Simulation summary

S₂Sc₄Te (space group Cmcm), ε_biax = +1.5% in the (010) plane; DFT (LDA); DOS within ~0.4 eV of EF 0.650 states/eV per atom
PtNi7Ge4 (space group P-3m1); DFT-PBEsol; DOS within ~0.4 eV of EF 0.539 states/eV per atom
CuSb₃Sn₂ (space group Cc); HLE17; DOS within ~0.4 eV of EF 0.132 states/eV per atom
MoNiSi₇Ti₃ (space group Pmm2); optPBE-vdW; DOS within ~0.4 eV of EF 0.604 states/eV per atom
SrCa3Pt2Pd (space group R3m), R3m order with 25% unlike pairs; DFT-HSE06; DOS within ~0.4 eV of EF 0.273 states/eV per atom
Fe₃GeU₂ (space group P6₃/mmc); DFT (LDA); DOS within ~0.4 eV of EF 1.681 states/eV per atom
In₂Sn₂Te₅ (space group P3̄m1), ordering with P3̄m1 symmetry, 29% of pairs unlike; rev-vdW-DF2; DOS within ~0.4 eV of EF 0.375 states/eV per atom
Cr11Si5 (space group Pm-3m); MS-PBEl (remark: doubtful); DOS within ~0.4 eV of EF 0.499 states/eV per atom; spin polarization near the Fermi level -87.14 %; highest spin moment of any atom 1.745 μB
Ge₄Ni₄Pt₃Ru (space group P3m1); mBEEF; DOS within ~0.4 eV of EF 0.579 states/eV per atom
GeS₄Sc₅Se (space group C2/m); r2SCAN+SOC; DOS within ~0.4 eV of EF 0.218 states/eV per atom
ordered Ta₀.₅Nb₀.₅Co₂ (space group P3̄m1), ordering with P3̄m1 symmetry, 62% of pairs unlike; SOGGA; DOS within ~0.4 eV of EF 1.512 states/eV per atom; spin polarization near the Fermi level -12.14 %; highest spin moment of any atom 1.015 μB
AlGa₂N₂Sb (space group P6₃mc), under an applied pressure of 1 GPa; r2SCAN+D3(BJ) (remark: doubtful); DOS within ~0.4 eV of EF 0.179 states/eV per atom
HfZr2VTe8 (space group P2/m); r2SCAN+rVV10; DOS within ~0.4 eV of EF 0.361 states/eV per atom; spin polarization near the Fermi level 39.37 %; highest spin moment of any atom 1.884 μB
Cu3SbS4 (space group P-43m), P-43m order; OFR2; DOS within ~0.4 eV of EF 0.348 states/eV per atom
CaUSi4 (space group Pmma); DFT-r2SCAN (remark: not the ground state); DOS within ~0.4 eV of EF 0.765 states/eV per atom; spin polarization near the Fermi level 30.01 %; highest spin moment of any atom 1.975 μB
B₂Ba₂CoO₆ (space group R3̄m), (0001)-plane biaxial strain: +3.6%, cell clamped out of plane; DFT-r2SCAN (remark: doubtful: the average over energy may be far from the value at the Fermi level itself, and can even change the other way); DOS within ~0.4 eV of EF 0.251 states/eV per atom
CuGa₄MnSe₈ (space group R3m), (0001)-plane biaxial strain: +4.5%, cell clamped out of plane; DFT-r2SCAN; DOS within ~0.4 eV of EF 0.193 states/eV per atom; spin polarization near the Fermi level 71.76 %; highest spin moment of any atom 4.184 μB; E_strain 41.65 meV atom⁻¹; average in-plane stress (tensile positive) 6.184 GPa
GaMnMo₄Se₈ (space group F4̄3m), ε_biax = -3% in the (111) plane; DFT-PBEsol; DOS within ~0.4 eV of EF 0.456 states/eV per atom; spin polarization near the Fermi level -67.87 %; highest spin moment of any atom 2.662 μB; E_strain 15.73 meV atom⁻¹; average in-plane stress (tensile positive) -4.235 GPa
Co₇CuTa₃Ti (space group P3m1); mBEEF; DOS within ~0.4 eV of EF 0.961 states/eV per atom; spin polarization near the Fermi level 4.43 %; highest spin moment of any atom 1.463 μB
Al₈AsN₂P₄Sb (space group Amm2), -2.25% uniaxial deformation along [001]; DFT-HSE06; DOS within ~0.4 eV of EF 0.025 states/eV per atom
ordered Ga₂CS₀.₅Te₀.₂₅Se₀.₂₅ (space group Imm2); HISS; DOS within ~0.4 eV of EF 0.193 states/eV per atom
Al₃Co₂Fe₇ (space group Immm), ordering with Immm symmetry, 33% of pairs unlike; DFT-HSE06; DOS within ~0.4 eV of EF 0.353 states/eV per atom; spin polarization near the Fermi level -33.48 %; highest spin moment of any atom 3.005 μB
CoPt2Ni8 (space group C2/m); HISS; DOS within ~0.4 eV of EF 0.267 states/eV per atom; spin polarization near the Fermi level -22.18 %; highest spin moment of any atom 1.960 μB
Cu₈Sn₃ (space group C2/m); MS0; DOS within ~0.4 eV of EF 0.291 states/eV per atom
Hf₃NbSe₈ (space group P6̄m2), constrained to the Mo₃NbSe₈ lattice; MS-PBEl; DOS within ~0.4 eV of EF 0.426 states/eV per atom
Ti6Fe5Al (space group Immm); rSCAN; DOS within ~0.4 eV of EF 0.772 states/eV per atom
Si₂Sn (space group Pmna), +3% uniaxial deformation along [010]; OFR2; DOS within ~0.4 eV of EF 0.154 states/eV per atom
Y6Ru4ZnCd (space group P4/mmm), -2.25% uniaxial strain along [001], other dimensions held; optPBE-vdW; DOS within ~0.4 eV of EF 0.633 states/eV per atom
C₂In₂Sc₃Zr (space group P3̄m1); MS-PBEl; DOS within ~0.4 eV of EF 0.499 states/eV per atom
Ge₃PbSi₄Y₆ (space group P1), ε_biax = -3% in the (001) plane; DFT-r2SCAN; DOS within ~0.4 eV of EF 0.387 states/eV per atom; E_strain 23.61 meV atom⁻¹; average in-plane stress (tensile positive) -5.891 GPa
HfNb₂Pd₁₅Si₃ (space group Cmmm), uniaxially strained by +1.6% along [010], zero transverse strain; BEEF-vdW; DOS within ~0.4 eV of EF 0.662 states/eV per atom
Ni₇Ta (space group C2/m), ferromagnetically ordered; vdW-DF2; DOS within ~0.4 eV of EF 1.352 states/eV per atom; spin polarization near the Fermi level -11.11 %